Relaxed structures from a DFT study of Ge on B's site at the As core of the 30° Shockley partial in BAs (F-43m)

They can include metastable forms and reference structures, such as a clean host or a free molecule. Learned potentials proposed many of the starting structures, and made any amorphous part.

The defect in the dipole's cell (As288B287Ge, charge -1), relaxed in r2SCAN:
576
Lattice="18.0959 -16.6167 0.8433 17.1672 16.6167 -0.6945 0 0 13.5337" pbc="T T T"
As 10.573 7.982 -0.265
B 12.544 8.652 -0.166
B 24.262 8.654 -0.21
B 14.585 3.102 -0.051
As 14.531 5.175 -0.11
As 20.402 5.182 -0.091
B 16.487 5.866 -0.089
B 22.34 5.883 -0.137
As 16.469 7.939 -0.103
As 22.323 7.947 -0.146
B 18.424 8.627 -0.099
As 12.552 10.731 -0.146
As 18.431 10.698 -0.076
B 14.527 11.404 -0.084
B 20.383 11.386 -0.095
As 18.516 2.414 -0.017
B 20.448 3.114 -0.045
As 14.572 13.477 -0.016
As 20.415 13.457 -0.041
B 16.544 14.168 0.008
As 16.673 -0.353 0.09
B 12.761 0.318 0.098
B 18.599 0.342 0.068
B 22.655 -2.404 0.224
As 10.832 -0.386 0.157
B 10.922 -2.457 0.256
As 24.707 -5.845 0.379
B 9.037 -5.228 0.407
As 9.005 -3.169 0.401
As 26.686 -3.014 0.422
As 7.093 -5.914 0.501
B 26.682 -5.126 0.471
B 5.196 -2.482 0.614
As 5.296 -0.401 0.749
B 28.706 -2.372 0.775
B 3.378 0.331 0.811
As 34.76 -0.355 0.972
B 32.847 0.352 1.019
As 3.511 2.421 1.015
B 5.499 3.102 1.089
As 5.585 5.189 1.147
As 28.85 -0.293 1.155
B 29.112 3.186 1.295
As 29.138 5.234 1.322
B 7.562 5.899 1.345
B 25.253 5.918 1.443
As 25.241 7.967 1.449
B 9.568 8.67 1.395
As 27.179 2.525 1.487
As 11.569 5.169 1.508
As 23.323 5.199 1.541
As 13.522 7.947 1.543
As 21.438 2.424 1.647
B 11.662 3.084 1.603
B 23.361 3.132 1.583
As 17.475 5.175 1.612
B 13.535 5.867 1.562
B 19.42 5.868 1.601
As 19.4 7.935 1.589
B 15.487 8.632 1.585
B 21.345 8.625 1.559
As 15.497 10.707 1.609
As 21.346 10.687 1.58
B 17.46 11.394 1.626
B 21.534 0.352 1.73
As 9.764 2.265 1.714
As 15.587 2.409 1.666
B 17.527 3.105 1.662
As 17.499 13.468 1.687
B 19.458 14.16 1.677
B 17.741 -13.474 1.844
As 13.759 -0.365 1.8
As 19.604 -0.348 1.762
As 25.396 -0.292 1.753
B 15.687 0.337 1.768
As 15.784 -14.174 1.853
As 17.793 -11.403 1.905
B 19.755 -10.712 1.922
As 19.776 -8.637 1.948
B 15.865 -7.945 1.945
As 15.851 -5.877 1.934
B 17.797 -5.185 1.922
As 11.907 -3.139 1.946
As 17.754 -3.114 1.873
B 13.837 -2.436 1.886
B 19.698 -2.42 1.87
B 9.829 0.23 1.867
B 13.913 -10.698 1.957
As 13.919 -8.636 1.975
B 21.74 -7.947 1.991
As 21.736 -5.869 1.973
B 11.945 -5.206 1.987
B 23.697 -5.167 2.037
As 23.666 -3.088 1.966
B 25.619 -2.354 2.022
B 10.024 -7.971 2.069
As 10.011 -5.918 2.073
B 8.054 -2.532 2.146
As 25.683 -8.628 2.155
As 27.678 -5.847 2.21
B 6.12 -5.248 2.223
B 27.165 0.572 2.173
As 6.132 -3.197 2.268
B 29.666 -5.189 2.378
B 6.267 0.316 2.449
As 29.705 -3.109 2.452
B 31.708 -2.439 2.527
As 8.078 -0.545 2.549
As 2.384 -0.362 2.491
B 0.462 0.346 2.542
As 31.896 -0.354 2.695
B 30.022 0.349 2.776
As 6.531 2.373 2.767
As 30.077 2.452 2.927
B 28.168 5.926 3.033
B 26.207 3.29 3.138
As 8.581 5.135 3.065
As 26.207 5.294 3.131
As 10.555 7.954 3.122
B 8.574 3.019 3.155
B 10.557 5.855 3.16
B 22.345 5.876 3.246
As 22.324 7.937 3.237
B 12.53 8.639 3.22
B 24.268 8.627 3.174
As 12.544 10.725 3.241
As 12.663 2.389 3.335
As 24.327 2.461 3.278
B 14.6 3.102 3.342
B 20.455 3.11 3.337
As 14.534 5.175 3.276
As 20.406 5.178 3.291
B 16.488 5.867 3.294
As 16.469 7.939 3.281
B 18.423 8.628 3.285
As 18.429 10.699 3.307
B 14.52 11.4 3.304
B 20.382 11.387 3.289
As 20.412 13.46 3.343
B 18.619 0.342 3.447
B 24.361 0.371 3.391
As 18.522 2.414 3.365
As 14.563 13.476 3.374
B 16.536 14.166 3.397
As 18.686 -14.179 3.526
As 16.687 -0.353 3.469
As 22.478 -0.334 3.46
B 12.784 0.313 3.49
B 14.843 -13.465 3.573
B 20.655 -13.481 3.554
As 14.878 -11.397 3.627
As 20.726 -11.407 3.614
B 16.828 -10.707 3.608
As 16.841 -8.637 3.631
B 18.795 -7.946 3.635
As 18.784 -5.875 3.623
B 14.87 -5.191 3.625
B 20.738 -5.184 3.645
As 14.828 -3.123 3.579
As 20.696 -3.112 3.588
B 16.765 -2.425 3.553
B 22.641 -2.404 3.611
As 10.864 -0.412 3.574
B 22.705 -10.724 3.677
As 11.003 -8.646 3.741
As 22.728 -8.637 3.699
B 12.945 -7.95 3.678
As 12.93 -5.889 3.668
B 10.931 -2.481 3.656
B 24.697 -7.932 3.808
As 24.708 -5.842 3.767
B 9.049 -5.273 3.802
As 9.023 -3.232 3.799
As 26.701 -3.027 3.8
As 7.096 -5.936 3.886
B 26.687 -5.132 3.854
B 5.191 -2.467 3.993
B 27.226 0.568 3.997
B 28.733 -2.389 4.137
As 5.264 -0.37 4.117
B 3.359 0.34 4.201
As 34.742 -0.356 4.377
As 28.981 -0.317 4.416
B 32.821 0.35 4.429
As 3.541 2.427 4.383
B 5.548 3.109 4.452
As 5.592 5.187 4.535
B 29.13 3.193 4.643
As 27.211 2.516 4.716
As 29.144 5.237 4.693
B 7.578 5.855 4.703
B 9.564 8.665 4.777
As 9.636 2.339 4.921
As 11.565 5.16 4.886
As 23.321 5.198 4.934
B 13.532 5.862 4.945
B 25.251 5.916 4.857
As 13.519 7.941 4.925
As 25.242 7.962 4.856
B 21.344 8.621 4.941
As 25.523 -0.277 5.013
As 21.435 2.424 5.039
B 11.608 3.076 4.962
B 17.534 3.105 5.046
B 23.356 3.132 4.974
As 17.477 5.176 4.995
B 19.422 5.867 4.982
As 19.399 7.934 4.971
B 15.485 8.628 4.968
As 15.496 10.702 4.991
As 21.342 10.683 4.961
B 17.459 11.391 5.009
B 15.704 0.336 5.149
B 21.517 0.351 5.138
As 15.597 2.409 5.051
As 17.498 13.464 5.068
B 19.453 14.161 5.058
As 15.776 -14.174 5.245
B 17.734 -13.475 5.234
As 13.785 -0.368 5.181
As 19.596 -0.349 5.164
As 17.79 -11.402 5.29
B 13.917 -10.696 5.335
B 19.754 -10.71 5.307
As 19.775 -8.635 5.332
B 15.866 -7.944 5.327
As 15.852 -5.878 5.317
B 17.797 -5.185 5.306
As 11.924 -3.156 5.332
As 17.754 -3.115 5.258
As 23.678 -3.075 5.345
B 13.849 -2.441 5.269
B 19.696 -2.42 5.257
B 9.834 0.282 5.251
As 13.922 -8.636 5.357
B 21.741 -7.945 5.375
As 21.739 -5.864 5.357
B 11.955 -5.221 5.373
B 23.703 -5.157 5.42
B 25.644 -2.341 5.386
As 25.692 -8.658 5.524
B 10.032 -7.993 5.458
As 10.026 -5.952 5.459
B 8.058 -2.583 5.533
As 27.673 -5.85 5.596
B 6.116 -5.255 5.601
As 6.12 -3.204 5.647
B 29.657 -5.186 5.767
As 29.691 -3.101 5.846
As 8.054 -0.572 5.836
B 6.237 0.321 5.831
B 31.687 -2.433 5.918
As 2.376 -0.361 5.871
B 0.47 0.348 5.921
As 31.797 -0.342 6.108
B 29.85 0.384 6.197
As 6.528 2.383 6.152
As 30.025 2.466 6.317
As 8.574 5.135 6.443
B 28.178 5.902 6.417
B 8.568 3.027 6.488
B 26.268 3.117 6.511
As 26.243 5.199 6.509
B 10.553 5.851 6.537
As 10.554 7.949 6.501
B 22.34 5.879 6.63
As 22.322 7.94 6.621
B 12.529 8.635 6.6
B 24.261 8.641 6.556
As 12.545 10.719 6.62
B 24.511 0.383 6.74
As 12.644 2.395 6.692
As 18.523 2.414 6.749
As 24.348 2.443 6.655
B 14.591 3.103 6.715
B 20.452 3.112 6.722
As 14.534 5.176 6.656
As 20.403 5.18 6.675
B 16.489 5.867 6.677
As 16.468 7.938 6.664
B 18.423 8.626 6.668
As 18.427 10.697 6.691
B 14.521 11.398 6.683
B 20.379 11.384 6.671
As 20.404 13.456 6.725
As 22.559 -0.333 6.821
B 18.607 0.341 6.835
As 14.566 13.472 6.75
B 16.537 14.166 6.774
As 18.699 -14.178 6.903
B 20.674 -13.477 6.925
B 16.766 -2.427 6.938
As 10.908 -0.392 6.928
As 16.684 -0.355 6.857
B 12.81 0.324 6.856
B 14.816 -13.471 6.96
As 14.868 -11.399 7.012
As 20.73 -11.405 6.996
B 16.822 -10.708 6.992
As 16.838 -8.637 7.015
B 18.793 -7.944 7.019
As 18.785 -5.872 7.006
B 14.872 -5.196 7.01
B 20.74 -5.18 7.027
As 14.833 -3.128 6.964
As 20.701 -3.106 6.97
B 10.944 -2.479 7.025
B 22.654 -2.402 6.991
B 22.707 -10.724 7.059
As 11.005 -8.666 7.128
As 22.73 -8.64 7.082
B 12.946 -7.961 7.063
As 12.934 -5.901 7.054
As 24.708 -5.849 7.146
B 24.703 -7.948 7.179
B 9.058 -5.304 7.17
B 26.681 -5.127 7.238
As 9.048 -3.279 7.165
As 26.686 -3.015 7.189
As 7.094 -5.932 7.266
B 5.18 -2.473 7.373
B 28.706 -2.373 7.542
As 5.225 -0.369 7.497
B 3.33 0.345 7.583
As 34.749 -0.356 7.737
B 32.84 0.352 7.785
As 3.535 2.428 7.765
B 5.547 3.103 7.838
As 28.85 -0.294 7.923
As 5.591 5.184 7.919
B 29.111 3.185 8.064
As 29.138 5.233 8.093
B 7.577 5.856 8.082
As 9.65 2.351 8.243
B 25.253 5.914 8.211
As 25.243 7.961 8.217
B 9.565 8.663 8.156
As 27.178 2.524 8.255
B 11.616 3.088 8.332
As 11.569 5.167 8.262
As 23.324 5.196 8.309
B 13.534 5.866 8.327
As 13.52 7.945 8.308
B 21.346 8.624 8.325
As 21.345 10.685 8.344
As 15.598 2.409 8.426
As 21.439 2.424 8.415
B 17.534 3.106 8.426
B 23.362 3.13 8.351
As 17.477 5.176 8.378
B 19.422 5.868 8.367
As 19.4 7.935 8.355
B 15.485 8.63 8.351
As 15.495 10.706 8.375
B 17.457 11.393 8.393
B 19.449 14.159 8.442
As 19.605 -0.348 8.531
As 25.396 -0.291 8.52
B 15.702 0.337 8.534
B 21.535 0.352 8.498
As 17.493 13.466 8.453
As 15.78 -14.173 8.618
B 17.735 -13.473 8.606
As 17.756 -3.115 8.642
B 13.851 -2.441 8.649
B 19.699 -2.42 8.639
As 8.072 -0.575 8.571
As 13.783 -0.367 8.564
B 9.897 0.295 8.588
As 17.791 -11.401 8.671
B 13.913 -10.699 8.726
B 19.753 -10.709 8.687
As 13.92 -8.638 8.745
As 19.774 -8.635 8.714
B 15.865 -7.945 8.713
As 15.852 -5.878 8.703
As 21.735 -5.868 8.739
B 17.798 -5.185 8.69
As 11.928 -3.159 8.707
As 23.665 -3.087 8.731
B 10.032 -7.992 8.839
B 21.739 -7.946 8.755
As 10.026 -5.951 8.843
B 11.956 -5.223 8.751
B 23.696 -5.165 8.8
B 25.618 -2.354 8.788
As 25.692 -8.658 8.904
B 8.076 -2.584 8.858
B 27.165 0.572 8.942
As 27.677 -5.852 8.975
B 6.121 -5.251 8.982
As 6.13 -3.199 9.02
B 29.663 -5.192 9.144
As 29.703 -3.112 9.218
B 6.303 0.296 9.181
B 31.706 -2.441 9.294
As 2.359 -0.363 9.257
B 0.445 0.347 9.307
As 31.895 -0.355 9.463
B 30.021 0.349 9.544
As 6.543 2.363 9.523
As 30.076 2.452 9.695
B 8.573 3.026 9.817
As 8.58 5.139 9.818
B 28.168 5.926 9.806
B 26.207 3.29 9.907
As 26.207 5.294 9.901
B 10.558 5.856 9.916
As 10.556 7.955 9.883
B 24.269 8.63 9.939
As 24.327 2.461 10.047
As 14.535 5.177 10.037
B 22.346 5.877 10.013
As 16.47 7.939 10.046
As 22.325 7.939 10.004
B 12.531 8.64 9.985
As 12.544 10.725 10.007
As 12.665 2.395 10.059
As 18.522 2.414 10.132
B 14.602 3.104 10.09
B 20.455 3.11 10.105
As 20.407 5.179 10.059
B 16.489 5.868 10.06
B 18.423 8.628 10.051
As 18.429 10.698 10.073
B 14.521 11.401 10.071
B 20.381 11.386 10.053
As 14.563 13.476 10.141
As 20.41 13.456 10.104
As 16.686 -0.353 10.241
As 22.478 -0.334 10.228
B 12.788 0.318 10.233
B 18.618 0.342 10.217
B 24.361 0.371 10.159
B 16.537 14.167 10.165
As 18.682 -14.179 10.282
B 14.842 -13.465 10.34
B 20.651 -13.476 10.297
As 14.829 -3.122 10.35
B 16.765 -2.425 10.322
As 10.882 -0.416 10.29
As 14.877 -11.397 10.396
As 20.723 -11.404 10.377
B 16.827 -10.706 10.375
B 22.702 -10.721 10.437
As 16.841 -8.636 10.4
B 12.945 -7.95 10.449
B 18.794 -7.945 10.403
As 12.931 -5.889 10.44
As 18.784 -5.874 10.391
B 14.87 -5.191 10.394
B 20.737 -5.183 10.412
As 20.695 -3.111 10.356
B 10.943 -2.484 10.393
B 22.641 -2.403 10.378
As 11.004 -8.646 10.517
As 22.727 -8.636 10.462
As 24.708 -5.843 10.523
B 9.051 -5.272 10.544
As 9.035 -3.23 10.537
B 24.698 -7.935 10.551
As 7.098 -5.932 10.648
B 26.687 -5.132 10.617
As 26.7 -3.027 10.565
B 5.188 -2.479 10.749
B 27.226 0.567 10.765
B 28.733 -2.39 10.903
As 5.264 -0.393 10.863
B 3.355 0.334 10.945
As 34.742 -0.356 11.147
As 3.508 2.422 11.125
As 28.981 -0.317 11.184
B 32.821 0.35 11.198
B 5.498 3.105 11.17
As 5.583 5.189 11.295
B 29.131 3.194 11.413
B 7.564 5.895 11.434
As 9.756 2.279 11.482
As 27.211 2.516 11.485
As 29.144 5.238 11.464
B 9.567 8.672 11.538
As 11.572 5.172 11.643
B 25.251 5.922 11.625
As 25.241 7.97 11.624
B 11.657 3.091 11.703
B 23.356 3.134 11.742
As 23.321 5.201 11.702
B 13.537 5.867 11.71
B 19.421 5.868 11.75
As 13.523 7.947 11.691
As 19.401 7.936 11.738
B 15.488 8.631 11.734
B 21.346 8.627 11.707
As 21.347 10.69 11.726
As 25.524 -0.277 11.78
As 15.588 2.41 11.813
As 21.434 2.425 11.807
B 17.528 3.105 11.811
As 17.476 5.176 11.761
As 15.5 10.705 11.758
B 17.462 11.393 11.775
As 17.504 13.466 11.835
B 19.463 14.16 11.825
As 8.027 -0.534 11.863
As 19.594 -0.348 11.933
B 15.688 0.338 11.917
B 21.516 0.352 11.906
As 15.777 -14.175 12.011
B 17.736 -13.475 11.998
As 17.752 -3.114 12.027
B 13.839 -2.436 12.035
B 19.695 -2.42 12.025
As 13.76 -0.364 11.95
B 9.879 0.254 11.954
As 17.79 -11.403 12.057
B 13.916 -10.694 12.104
B 19.754 -10.71 12.073
As 13.921 -8.634 12.127
As 19.776 -8.635 12.099
B 15.866 -7.943 12.096
B 21.741 -7.944 12.14
As 15.851 -5.877 12.086
As 21.739 -5.864 12.123
B 11.947 -5.208 12.139
B 17.797 -5.185 12.074
As 11.911 -3.142 12.098
As 23.679 -3.076 12.11
B 10.024 -7.97 12.228
As 10.013 -5.918 12.231
B 23.704 -5.16 12.182
B 8.066 -2.523 12.242
B 25.644 -2.342 12.152
As 25.684 -8.63 12.273
As 27.675 -5.844 12.36
B 6.122 -5.241 12.364
As 6.136 -3.187 12.403
B 29.659 -5.183 12.533
As 29.692 -3.099 12.613
As 2.397 -0.362 12.638
B 6.281 0.25 12.592
B 31.689 -2.432 12.686
B 0.483 0.346 12.688
As 31.8 -0.341 12.877
As 6.301 2.299 12.877
B 29.852 0.384 12.965
As 30.027 2.465 13.084
As 8.575 5.346 13.202
B 28.175 5.91 13.184
Ge 8.543 2.979 13.306
B 26.268 3.12 13.278
As 26.242 5.203 13.276
B 10.589 5.893 13.303
As 24.349 2.444 13.421
B 24.511 0.384 13.507
As 12.639 2.388 13.463
As 22.56 -0.334 13.588
As 18.698 -14.18 13.669
B 14.82 -13.471 13.728
B 20.67 -13.482 13.691
As 14.823 -3.122 13.733
As 20.702 -3.106 13.737
B 16.759 -2.425 13.705
As 14.869 -11.4 13.779
As 20.727 -11.408 13.762
B 16.823 -10.709 13.759
B 22.703 -10.723 13.822
As 16.84 -8.637 13.782
As 22.728 -8.637 13.847
B 12.942 -7.952 13.831
B 18.795 -7.946 13.786
As 12.926 -5.889 13.822
As 18.785 -5.873 13.774
B 14.866 -5.191 13.777
B 20.741 -5.18 13.794
As 10.999 -8.652 13.896
B 24.7 -7.941 13.945
